First-principles data

HSE06+D3(BJ) run on SnH3Br (space group Pmn21) finished: theoretical direct band gap = 4.847 eV
M11 run on Cd4ZnSTeSe3 (space group C2) finished: theoretical direct band gap = 6.474 eV
HSE06 run on lanthanum(III) fluoride (space group P63/mmc) finished: theoretical direct band gap = 9.652 eV, median optical excitation energy = 15.00 eV; vs measured: LaF3 (P-3c1): band gap = 9.7 eV
HSE06 run on HgWF6 (space group R-3) finished: theoretical direct band gap = 1.905 eV, median optical excitation energy = 6.550 eV